1. gas-phase ligand-exchange reaction Ga(CH3)3 + AlCl3 → Ga(CH3)2Cl + Al(CH3)Cl2: CCSD(T)//ωB97X-D3(BJ) (remark: not checked against measurements) heat of reaction ΔH at 298 K -7.1 kJ mol⁻¹
2. CaZrO3 perovskite, Pnma phase, no external stress, a ≤ b ≤ c in pseudocubic notation: PBEsol on r2SCAN+rVV10 geometries (remark: not checked against measurements) mean Born effective charge Z*aa of Ca 2.35 e, average Ca Born charge Z* parallel to b 2.45 e, mean cc component of the Born effective charge tensor of Ca 2.45 e, mean Born effective charge Z*aa of Zr 5.74 e, average Zr Born charge Z* parallel to b 5.85 e, mean cc component of the Born effective charge tensor of Zr 5.85 e
3. bixbyite In2O3 (Ia-3), Mg on In's site, C2-symmetric In site, charge -1, no free-carrier scattering: PBEsol (partly with r2SCAN force constants) + T-matrix and Boltzmann transport (remark: the same calculation in r2SCAN missed its lab check on dopants that give free carriers; the defect's scattering is probably a little low) threshold defect concentration (10% decrease in lattice thermal conductivity κ_lat, 300 K) 2.3e+20 cm⁻³
4. a-In–Ga–Zn–O with cation ratio In:Ga:Zn = 1:2:1, Ga atom (bonded to 4 O at 1.80 to 1.87 Å), defect-free, melt-quenched sample 1: LAK on r2SCAN geometries (remark: such values missed their lab check; a learned potential made the glass) C_Q (e²qQ/h) of ⁷¹Ga 29.6 MHz
5. bare Ru(0001) surface, reaction Ru(EtCp)2 → C14H17Ru* + H* (by C-H scission; Ru(EtCp)2 = bis(ethylcyclopentadienyl)ruthenium) at a full inhibitor layer of benzenethiol (bound by PhSH → C6H5* + S* + ½ H2; 1.9 per nm²), A = 1.57 nm², P = 10 Pa: transition-state theory on optB88-vdW//r2SCAN+rVV10 (remark: not checked against measurements; an unconfirmed saddle; the inhibitors move aside, over an unknown barrier; with estimated vibrations) log10(r_net / s⁻¹) per site at 150 °C, competing reactions neglected -20.7, log10(r_net / s⁻¹) per site at 250 °C, competing reactions neglected -17.1, log10(r_net / s⁻¹) per site at 350 °C, competing reactions neglected -14.6
6. bare W(110) surface, full inhibitor layer of phenylphosphonic acid (bound by PhPO3H2 → PC6H6O3* + ½ H2), 1.48 nm² slab cell, inhibitor loading 2.0 molecules/nm²: r2SCAN+rVV10 work function (WF) 3.54 eV
7. a-Si3N4 slab terminated by NH2 (4.3 nm⁻²) and NH (4.3 nm⁻²), Si2H6 adsorbed, A = 1.16 nm², P = 10 Pa: transition-state theory on ωB97M-V//r2SCAN+rVV10 (remark: not checked against measurements; one patch of a glass that a learned potential made; the slab has a lower form) log10 of the equilibrium fractional coverage by the intact molecule at 250 °C, ignoring reactions -6.9
8. amorphous SiO2 with 4.1 OH per nm², HfCl4 adsorbed on a full inhibitor layer of butyltrihydroxysilane (bound by Si(nBu)(OH)3 + H* → SiC4H11O2* + H2O; 2.8 per nm²), less one molecule per cell,, 1.45 nm² cell: rev-vdW-DF2//r2SCAN+rVV10 (remark: not checked against measurements; one patch of a glass that a learned potential made; the slab has a lower form) molecular E_ads, negative for exothermic adsorption -1.39 eV